DFT results

## BaLuCuFeO5 (#99), under uniaxial strain of -0.75% in the [110] direction
DFT-PBEsol results
remark: not the ground state
magnetization M: 0.48 μB/atom

## Co3Pb (#63)
DFT-r2SCAN results
remark: doubtful: it relaxed to a cell whose proportions differ from the given one's by over 8%
magnetization M: 1.31 μB/atom

## Ba2LaRuO6 (R-3)
mBJ results
magnetization M: 0.30 μB/atom

## NaBaVF6 (P312), -0.5% biaxial strain in the (0001) plane
DFT-HSE06 results
magnetization M: 0.22 μB/atom

## SrNiSb2O6 (#146)
DFT-r2SCAN results
magnetization M: 0.20 μB/atom

## Fe3Ir2Pt4Ni3 (#10), fixed Fe3Co2Pt4Ni3 cell
DFT-r2SCAN results
magnetization M: 1.28 μB/atom

## CoAg4Cu3 (P3m1)
SCAN+rVV10 results
magnetization M: 0.22 μB/atom

## VMoF6 (#139)
DFT-r2SCAN results
magnetization M: 0.05 μB/atom

## CaYCo (Cmcm), spins alternating (100) planes
DFT-r2SCAN results
magnetization M: 0.00 μB/atom

## Rh4Fe (#166)
DFT-HSE06 results
magnetization M: 0.94 μB/atom

## Pt3Ni4Si (#123), pressurized to 9 GPa
PBEsol+SOC results
magnetization M: 0.18 μB/atom

## Ca2CoO3 (#71), fixed Ca2MnO3 cell
DFT-HSE06 results
magnetization M: 0.00 μB/atom

## CaMn2O5 (#59), [001] axis strained by +3%, remaining dimensions unchanged
M06-SX results
magnetization M: 0.00 μB/atom

## KUCuS3 (Cmcm), +0.5% uniaxial strain along [001]
AM05 results
magnetization M: 0.33 μB/atom

## FeCo3Al2 (#123), under uniaxial strain of -0.5% in the [001] direction
DFT-PBEsol results
magnetization M: 0.85 μB/atom

## MnS2 (#227)
DFT-PBEsol results
magnetization M: 0.93 μB/atom

## ScMnGe (#189)
HISS results
magnetization M: 1.31 μB/atom

## Cs2LiMnH6 (#164)
DFT-PBEsol results
magnetization M: 0.20 μB/atom

## CoF2 (Pa-3), spins parallel
DFT-HSE06 results
magnetization M: 1.00 μB/atom

## RhNi7 (#225)
DFT-r2SCAN results
magnetization M: 0.76 μB/atom

## WCrNi6 (#25), under uniaxial strain of -1% in the [010] direction
DFT-r2SCAN results
magnetization M: 0.00 μB/atom

## TiV2CrN4 (#160)
DFT-PBEsol results
magnetization M: 0.21 μB/atom

## CoAlNO (#26)
DFT-r2SCAN results
remark: not the ground state
magnetization M: 0.75 μB/atom

## In2CrTeO8 (Cmmm)
DFT-r2SCAN results
magnetization M: 0.17 μB/atom